DFT results

| Formula | Space group | Case | Functional | Remark | Static permittivity | expt. |
|---|---|---|---|---|---|---|
| Sr2Ag2AsPO8 | Amm2 | - | DFT (r2SCAN) | - | 10.3 | - |
| CsRbMg2P2 | P4mm | - | DFT (PBEsol) | - | 11.5 | - |
| YAlO3 | Imma | - | DFT (PBEsol) | - | 23.7 | YAlO3 (Pnma): static permittivity 16 (298 K) |
| MgBa2Se2I2 | I4/mmm | at the lattice parameters of Ba2MgS2I2 | DFT (r2SCAN) | - | 14.5 | - |
| diniobium pentoxide | C2/m | uniaxial ε_[100] = +1.6%, ε_⊥ = 0 | DFT (r2SCAN) | - | 54.2 | unstrained Nb2O5 (amorphous): static permittivity 40 |
| CsRbBr2 | P-6m2 | 1 + 1 superlattice | DFT (r2SCAN) | - | 5.0 | - |
| γ-Ge3N4 | Fd-3m | at 10 GPa | DFT (PBEsol) | - | 14.6 | Ge3N4 (phase not stated): static permittivity 6.5 (film) |
| SnPbLa2O6 | R-3 | - | DFT (PBEsol) | - | 26.2 | - |
| Ca6S5Se | C2/m | under 2 GPa pressure | DFT (r2SCAN) | - | 10.4 | - |
| Cu2BaGeS4 | P3_121 | (0001) biaxial strain, ε = +1.6% | DFT (PBEsol) | doubtful | 12.0 | - |
| beta-YPS | C2/m | - | r2SCAN+D3(BJ) | - | 8.6 | - |
| Ba3As2P4N8O6 | P-1 | - | DFT (r2SCAN) | - | 11.2 | - |